Computed values

* tetragonal HfNbSi2O8 (I-4m2): PBE V/N 11 Å^3/atom
* trigonal selenium (P3_121): PET-MAD-S 1.6+D3(BJ) (machine-learned potential) lowest zone-center optical phonon frequency (negative if imaginary) 93.98 cm^-1
* rhombohedral La2FeScO6 (R-3): PBE V/N 13 Å^3/atom
* tetragonal Si2CGe (P-4m2): PET-OMAD-S (machine-learned potential) V/N 15 Å^3/atom